DFT results

We ran PET-OMAD-S (machine-learned potential) on HgZnSe2 in I-42d and found that its elastic stiffness constant C44 is 29.35 GPa, its ν_VRH is 0.337, its vL (polycrystal) is 3.470 km s⁻¹, its shear sound speed (polycrystalline) is 1.722 km s⁻¹ and its Debye characteristic temperature from elastic data is 196.0 K.
When ScLu3Zr2 intermetallic in P-62m, No. 189 is calculated with SevenNet-l3i5 (machine-learned potential), the elastic stiffness constant C44 is 19.89 GPa, the ν_VRH is 0.369, the vL (polycrystal) is 3.345 km s⁻¹, the shear sound speed (polycrystalline) is 1.525 km s⁻¹ and the Debye characteristic temperature from elastic data is 172.8 K.
When CaPtGa intermetallic in P63/mmc, No. 194 is calculated with SevenNet-l3i5 (machine-learned potential), the elastic stiffness constant C44 is 22.56 GPa, the ν_VRH is 0.383, the vL (polycrystal) is 3.217 km s⁻¹, the shear sound speed (polycrystalline) is 1.399 km s⁻¹ and the Debye characteristic temperature from elastic data is 168.2 K.
When KZn4Sb3 (potassium zinc antimonide) in P4/mmm, No. 123 is calculated with MACE-MPA-0 (machine-learned potential), the elastic stiffness constant C44 is 4.39 GPa, the ν_VRH is 0.415, the vL (polycrystal) is 2.495 km s⁻¹, the shear sound speed (polycrystalline) is 0.952 km s⁻¹ and the Debye characteristic temperature from elastic data is 106.8 K.
When ZrIrCuIn in F-43m is calculated with HSE03, the elastic stiffness constant C44 is 73.53 GPa, the ν_VRH is 0.369, the vL (polycrystal) is 4.460 km s⁻¹, the shear sound speed (polycrystalline) is 2.030 km s⁻¹ and the Debye characteristic temperature from elastic data is 265.2 K.
We ran r2SCAN meta-GGA on Sr2Ge in Fm-3m and found that its elastic stiffness constant C44 is 14.53 GPa, its ν_VRH is 0.236, its vL (polycrystal) is 3.892 km s⁻¹, its shear sound speed (polycrystalline) is 2.288 km s⁻¹ and its Debye characteristic temperature from elastic data is 226.0 K.
When InPdCu2Sn8 intermetallic in I4/mmm, No. 139 is calculated with MACE-MPA-0 (machine-learned potential), the elastic stiffness constant C44 is 4.68 GPa, the ν_VRH is 0.435, the vL (polycrystal) is 3.113 km s⁻¹, the shear sound speed (polycrystalline) is 1.057 km s⁻¹ and the Debye characteristic temperature from elastic data is 121.9 K.
When Ba2Cl2MgS2 in I4/mmm, No. 139 is calculated with SevenNet-0 (machine-learned potential), the elastic stiffness constant C44 is 4.21 GPa, the maximum phonon frequency at Γ (simulation cell) is 304.5 cm⁻¹, the ν_VRH is 0.369, the vL (polycrystal) is 3.718 km s⁻¹, the shear sound speed (polycrystalline) is 1.694 km s⁻¹ and the Debye characteristic temperature from elastic data is 184.9 K.
When KRb2YI6 (potassium rubidium yttrium iodide) in R-3, No. 148 is calculated with PET-OMat-S (machine-learned potential), the elastic stiffness constant C44 is 3.93 GPa, the maximum phonon frequency at Γ (simulation cell) is 148.6 cm⁻¹, the mixing enthalpy with respect to R-3 Rb3YI6 and R-3 K3YI6 is -1.809 meV per atom, the ν_VRH is 0.325, the vL (polycrystal) is 1.956 km s⁻¹ and the shear sound speed (polycrystalline) is 0.995 km s⁻¹.
When AsCaNaO4 in I-4, No. 82 is calculated with SevenNet-l3i5 (machine-learned potential), the elastic stiffness constant C44 is 15.24 GPa, the ν_VRH is 0.324, the vL (polycrystal) is 4.473 km s⁻¹, the shear sound speed (polycrystalline) is 2.281 km s⁻¹ and the Debye characteristic temperature from elastic data is 290.2 K.
We ran MACE-MPA-0 (machine-learned potential) on La2Co3Ni intermetallic in R-3m, No. 166 and found that its elastic stiffness constant C44 is 14.24 GPa, its maximum phonon frequency at Γ (simulation cell) is 169.5 cm⁻¹, its ν_VRH is 0.430, its vL (polycrystal) is 3.816 km s⁻¹, its shear sound speed (polycrystalline) is 1.341 km s⁻¹ and its Debye characteristic temperature from elastic data is 178.8 K.
We ran rev-vdW-DF2 on SnInBiSe (tin indium bismuth selenide) in P3m1, No. 156 and found that its elastic stiffness constant C44 is 15.46 GPa and its ν_VRH is 0.286.
We ran PET-OMat-S (machine-learned potential) on Sc3Cu2Sn3 intermetallic in P-62m, No. 189 and found that its elastic stiffness constant C44 is 60.13 GPa, its ν_VRH is 0.272, its vL (polycrystal) is 4.435 km s⁻¹, its shear sound speed (polycrystalline) is 2.481 km s⁻¹ and its Debye characteristic temperature from elastic data is 301.6 K.
When Cd3HgS2Te2 in P3m1 is calculated with DFT-LDA, the elastic stiffness constant C44 is 11.98 GPa, the ν_VRH is 0.370, the vL (polycrystal) is 3.411 km s⁻¹, the shear sound speed (polycrystalline) is 1.548 km s⁻¹ and the Debye characteristic temperature from elastic data is 169.3 K.
When NaLa2FeO6 (sodium lanthanum iron oxide) in R-3, No. 148 is calculated with GGA-PBEsol, the elastic stiffness constant C44 is 34.95 GPa, the largest local spin magnetic moment μ_spin is 2.261 Bohr magnetons, the ν_VRH is 0.340, the vL (polycrystal) is 5.151 km s⁻¹, the shear sound speed (polycrystalline) is 2.535 km s⁻¹ and the Debye characteristic temperature from elastic data is 369.4 K.
When CdAl2O4 (cadmium aluminum oxide) in P-42m, No. 111 is calculated with SevenNet-l3i5 (machine-learned potential), the elastic stiffness constant C44 is 34.80 GPa and the ν_VRH is 0.325.
When AsCl4P3Te4 in P3m1, No. 156 is calculated with rVV10 (remark: doubtful: it relaxed to a cell whose proportions differ from the given one's by over 8%), the elastic stiffness constant C44 is 20.24 GPa, the maximum phonon frequency at Γ (simulation cell) is 309.9 cm⁻¹, the mixing enthalpy with respect to P3m1 TeAsCl and P3m1 TePCl is -1.704 meV per atom and the ν_VRH is 0.255.
We ran PET-OMat-S (machine-learned potential) on Fe3InAl2 intermetallic in P4/mmm, No. 123 and found that its elastic stiffness constant C44 is 74.72 GPa, its ν_VRH is 0.262, its vL (polycrystal) is 5.253 km s⁻¹, its shear sound speed (polycrystalline) is 2.982 km s⁻¹ and its Debye characteristic temperature from elastic data is 414.2 K.
When Sc2CrN3 (scandium chromium nitride) in I4/mmm, No. 139 is calculated with HSE06 hybrid DFT (remark: not the ground state), the elastic stiffness constant C44 is 175.8 GPa, the largest local spin magnetic moment μ_spin is 2.658 Bohr magnetons, the ν_VRH is 0.187, the vL (polycrystal) is 9.844 km s⁻¹, the shear sound speed (polycrystalline) is 6.109 km s⁻¹ and the Debye characteristic temperature from elastic data is 914.4 K.
We ran SevenNet-l3i5 (machine-learned potential) on RuPd2NiGe2 (ruthenium palladium nickel germanide) in P-4m2, No. 115 and found that its elastic stiffness constant C44 is 24.36 GPa, its ν_VRH is 0.411, its vL (polycrystal) is 4.518 km s⁻¹, its shear sound speed (polycrystalline) is 1.760 km s⁻¹ and its Debye characteristic temperature from elastic data is 242.3 K.
We ran PET-OMAD-S (machine-learned potential) on Nb2RuAl3 intermetallic in R-3m, No. 166 and found that its elastic stiffness constant C44 is 98.57 GPa, its ν_VRH is 0.272, its vL (polycrystal) is 6.442 km s⁻¹, its shear sound speed (polycrystalline) is 3.603 km s⁻¹ and its Debye characteristic temperature from elastic data is 481.6 K.
When Cd4ZnS5 in R3m is calculated with SevenNet-l3i5+D3(BJ) (machine-learned potential), the elastic stiffness constant C44 is 11.43 GPa, the ν_VRH is 0.394, the vL (polycrystal) is 4.157 km s⁻¹, the shear sound speed (polycrystalline) is 1.741 km s⁻¹ and the Debye characteristic temperature from elastic data is 203.2 K.
We ran HSE06 hybrid DFT on NbCoRuSi2 (niobium cobalt ruthenium silicide) in I-4m2, No. 119 and found that its elastic stiffness constant C44 is 83.51 GPa, its ν_VRH is 0.302, its vL (polycrystal) is 6.963 km s⁻¹, its shear sound speed (polycrystalline) is 3.706 km s⁻¹ and its Debye characteristic temperature from elastic data is 516.5 K.
We ran PET-OMat-S (machine-learned potential) on V4NbB4 (vanadium niobium boride) in I4/m, No. 87 and found that its elastic stiffness constant C44 is 88.65 GPa, its ν_VRH is 0.223, its vL (polycrystal) is 8.101 km s⁻¹, its shear sound speed (polycrystalline) is 4.838 km s⁻¹ and its Debye characteristic temperature from elastic data is 711.7 K.